Calculated properties

At the r²SCAN level, LiRhSi4 (I4/mcm) shows a density of 4.44 g/cm³, a cohesive energy (E_coh) of 4.56 eV atom⁻¹ and a DOS at the Fermi level of 0.08 per eV per atom.